Calculated properties

Within HSE06 on r2SCAN geometries, a Zn atom (bonded to 4 O; 2.57 Å from the defect) at interstitial H (charge +1; as a hydroxyl; nearest metals Zn at 2.4 Å, Ga at 2.4 Å, Zn at 2.6 Å, In at 2.7 Å and Ga at 2.8 Å) in amorphous 1:1:4 indium-gallium-zinc oxide (remark: such values missed their lab check; a learned potential made the glass; includes a lasting rearrangement of the glass) is found to have a C_Q (e²qQ/h) of ⁶⁷Zn of -31.4 MHz.
A Zn atom (neighbours O at 1.98, 2.02 and 2.07 Å; H at 1.67 Å; nearest metal Zn at 2.66 Å; 1.67 Å from the defect) at interstitial H (charge -1; as H on metal; nearest metals Zn at 1.7 Å, Zn at 1.7 Å, In at 3.2 Å, In at 3.2 Å and Zn at 3.5 Å) in amorphous In-Ga-Zn oxide (In:Ga:Zn = 2:1:2) was studied in HSE06 on r2SCAN geometries (remark: such values missed their lab check; a learned potential made the glass; usually not the lowest form at this charge), where its C_Q (e²qQ/h) of ⁶⁷Zn equals -13.2 MHz and its EFG asymmetry parameter η equals 0.62.
Within r2SCAN, a Zn atom (bonded to 4 O at 1.94 to 2.02 Å) (the higher in coupling of 2 such) in amorphous Ga-Zn-O with Ga:Zn = 1:5 (defect-free, quenched sample 6) (remark: such values missed their lab check; a learned potential made the glass) is found to have a C_Q (e²qQ/h) of ⁶⁷Zn of 13.6 MHz and an EFG asymmetry parameter η of 0.47.
Within r2SCAN, a Zn atom (bonded to 4 O; 3.90 Å from the defect) at an O vacancy holding one H (charge +1; as H on metal; the missing O was bonded to 2 In and 2 Zn; nearest metals Zn at 1.8 Å, In at 2.0 Å, In at 2.5 Å, Zn at 2.7 Å and In at 3.5 Å) in amorphous 2:1:3 indium-gallium-zinc oxide (remark: such values missed their lab check; a learned potential made the glass) is found to have a C_Q (e²qQ/h) of ⁶⁷Zn of -19.2 MHz and an EFG asymmetry parameter η of 0.38.
Within LAK on r2SCAN geometries, a Zn atom (bonded to 5 O; to 4 O without the defect; 2.34 Å from the defect) at interstitial H (charge -1; as a hydroxyl; nearest metals Zn at 2.3 Å, Zn at 2.4 Å, Ga at 2.6 Å, In at 2.6 Å and In at 3.0 Å) in amorphous In-Ga-Zn oxide (In:Ga:Zn = 1:3:2) (remark: such values missed their lab check; a learned potential made the glass; metals trap two of the electrons, and in HSE06 such forms are almost never as stable as charge +1) is found to have a C_Q (e²qQ/h) of ⁶⁷Zn of -16.5 MHz.
A Zn atom (bonded to 4 O at 1.93 to 2.09 Å) in amorphous In-Zn oxide (In:Zn = 1:5) (defect-free, quenched sample 6) was studied in r2SCAN (remark: such values missed their lab check; a learned potential made the glass), where its C_Q (e²qQ/h) of ⁶⁷Zn equals -16.9 MHz and its EFG asymmetry parameter η equals 0.48.
A Zn atom (bonded to 4 O at 1.94 to 2.02 Å) in amorphous Ga-Zn-O with Ga:Zn = 1:1 (defect-free, quenched sample 8) was studied in r2SCAN (remark: such values missed their lab check; a learned potential made the glass), where its C_Q (e²qQ/h) of ⁶⁷Zn equals -13.0 MHz and its EFG asymmetry parameter η equals 0.66.
Within r2SCAN, a Zn atom (with a share of the trapped electrons; neighbours O at 1.98, 2.03 and 2.08 Å; nearest metal Zn at 2.49 Å; 2.49 Å from the defect) at interstitial H (charge -1; as a hydroxyl; nearest metals Zn at 2.2 Å, Zn at 2.4 Å, Zn at 2.5 Å, Zn at 2.5 Å and Zn at 2.6 Å) in amorphous In-Zn-O with In:Zn = 1:3 (remark: such values missed their lab check; a learned potential made the glass; it may ionize in a larger cell; metals trap two of the electrons, and in HSE06 such forms are almost never as stable as charge +1) is found to have a C_Q (e²qQ/h) of ⁶⁷Zn of 31.4 MHz and an EFG asymmetry parameter η of 0.25.